At the r2SCAN+rVV10 level, a Cl atom (bonded to P; one of 3 alike) of intact adsorbed PCl3 on pristine (001) facet of C54-type TiSi₂ (coverage 0.64 per nm²) (remark: the thin slab distorts; the surface is metastable, as it has a lower form; at best metastable, as a reacted form is lower) shows a bond length d(Cl-P) of 2.08 Å and a height above the topmost non-hydrogen atom of the adsorbate-free surface of 3.4 Å.